First-principles data

Crystal & Space group & System & Theory & Remark & Activation energy for Al-vacancy-mediated diffusion at equilibrium under Nb-rich conditions, referenced to the most stable site [eV] & Activation energy for Al-vacancy-mediated diffusion at equilibrium under Al-rich conditions, referenced to the most stable site [eV] \\
\hline
Al3Nb & I4/mmm & Pd in solid solution, rich limits from the elemental reference phases or the onset of spontaneous vacancy formation, neglecting secondary compound phases & optB86b-vdW on r2SCAN geometries & the same calculation in r2SCAN missed its lab check & 3.72 & 5.20 \\